Simulation summary

F$_2$Mn$_3$O$_2$ (C2/m); r2SCAN+U; crystal density 4.36 g/cm³
Ba2GdWO6 (C2/m); r2SCAN+U; volume per atom 15.2 Å³ per atom
U2OsC2 (I4/mmm); DFT-PBE; crystal density 15.37 g/cm³; decomposition energy ΔE$_d$ (compound minus competing phases) -61 meV atom⁻¹; cohesive energy per atom 7.54 eV atom⁻¹; DOS at E$_F$ 1.55 per eV per atom
O$_4$TiV (Pnc2); DFT (r2SCAN); E$_f$ -2.94 eV atom⁻¹
Mn$_2$N$_3$P (Imm2); r2SCAN+rVV10; crystal density 4.76 g/cm³; decomposition energy ΔE$_d$ (compound minus competing phases) 55 meV atom⁻¹; cohesive energy per atom 4.82 eV atom⁻¹
Cl$_4$K$_2$Mg (I4/mmm); DD-RSH-CAM; calculated energy gap 8.73 eV
TaV2AsO8 (Imm2); DFT (r2SCAN); total magnetic moment per atom 0.00 μB per atom
LiCuSbO4 (P2/c); r2SCAN+D4; E$_f$ -1.48 eV atom⁻¹
Co$_2$Mn (P-3m1); DFT (r2SCAN); maximum local magnetic moment 3.29 μB; saturation magnetic polarisation J$_s$ 2.32 T; magnitude of the spin polarisation of the Fermi-level density of states 37 %; energy change from FM to the most stable non-FM ordering 178 meV per magnetic atom
GaNi$_2$V (Fm-3m), double counting: fixed, kelvin: 600; PBEsol+DMFT at 600 K with a fixed double counting; smaller of the magnetic-ion shares of the valence and conduction band edge states in DMFT, taken as 0 when no gap exists or a wide band sets it 0.0 %
As$_3$CrO$_6$ (Aem2); r2SCAN+U; total magnetic moment per atom 0.00 μB per atom
Br$_2$Sr$_2$Te (P-3m1); DFT (r2SCAN); crystal density 4.14 g/cm³; decomposition energy ΔE$_d$ (compound minus competing phases) 21 meV atom⁻¹; cohesive energy per atom 3.95 eV atom⁻¹
CeNiP (P6$_3$/mmc); DFT (r2SCAN); E$_f$ -1.28 eV atom⁻¹
GaRh$_2$V (Fm-3m); DFT-PBE; maximum local magnetic moment 1.16 μB; saturation magnetic polarisation J$_s$ 0.34 T; magnitude of the spin polarisation of the Fermi-level density of states 69 %; energy change from FM to the most stable non-FM ordering 25 meV per magnetic atom
MgS2 (Pnnm); DFT (r2SCAN); E$_f$ -1.07 eV atom⁻¹
PdO2 (Pbcn); DFT-PBE; calculated min. direct gap 0.25 eV